Computed values

Calculations on La2O2Se (space group P-3m1) (at 0.5 GPa) with r²SCAN yield a lowest optical phonon frequency at Γ (imaginary shown as negative) of 102.0 1/cm, a directionally averaged lattice thermal conductivity κL at room temperature of 10.70 W/m·K, a lattice contribution to the thermal conductivity normal to the c axis at room temperature of 11.44 W/m·K, a lattice thermal conductivity in the c direction at room temperature of 9.210 W/m·K and an isotropic average of the lattice thermal conductivity tensor at room temperature in the absence of isotopic disorder of 10.91 W/m·K. Calculations on RbLiBr2 (space group Immm) (at 4.5 GPa) with r2SCAN+D3(BJ)-ATM yield a lowest optical phonon frequency at Γ (imaginary shown as negative) of 54.27 1/cm, a one-third of the trace of the high-frequency dielectric tensor of 2.881 and a mean long-wavelength refractive index of 1.697. With GGA-PBEsol, we obtain for Sr2AlAsO6 (space group Fm-3m, cubic) (+2% uniaxial deformation along [111]) a lowest optical phonon frequency at Γ (imaginary shown as negative) of 72.11 1/cm. Calculations on BaLaCuO4 (space group I4mm, tetragonal) with r²SCAN yield a lowest optical phonon frequency at Γ (imaginary shown as negative) of 99.18 1/cm. Calculations on NaLa2CsTe4 (space group P2/m) (on the lattice of NaLa2TlTe4) with r²SCAN yield a lowest optical phonon frequency at Γ (imaginary shown as negative) of 36.87 1/cm. Calculations on MgZrIrCo (space group F-43m) (+3% biaxial strain in the (110) plane, other dimensions held) with r²SCAN yield a lowest optical phonon frequency at Γ (imaginary shown as negative) of 152.1 1/cm. Calculations on Sr2Ag2HfSe5 (space group C2/m, monoclinic) with r²SCAN yield a lowest optical phonon frequency at Γ (imaginary shown as negative) of 18.91 1/cm. With GGA-PBEsol, we obtain for HfCr2SiC4 (space group P3m1, trigonal) a lowest optical phonon frequency at Γ (imaginary shown as negative) of 81.10 1/cm. Calculations on alarsite (AlAsO4) (biaxially strained by +0.75% in the (0001) plane) with HSE06 yield a lowest optical phonon frequency at Γ (imaginary shown as negative) of 45.46 1/cm. Calculations on Cs2ThAu2Se4 (space group C2/m) with PET-MAD-S 1.6 (machine-learned potential) yield a lowest optical phonon frequency at Γ (imaginary shown as negative) of 27.95 1/cm. With r²SCAN, we obtain for CuSnBi (space group P63mc, hexagonal) (2 GPa) a lowest optical phonon frequency at Γ (imaginary shown as negative) of 32.93 1/cm. With r²SCAN, we obtain for CsNbBr6 (space group R-3m) (on the lattice of CsNbCl6) a lowest optical phonon frequency at Γ (imaginary shown as negative) of -36.70 1/cm, a one-third of the trace of the high-frequency dielectric tensor of 5.155 and a mean long-wavelength refractive index of 2.271.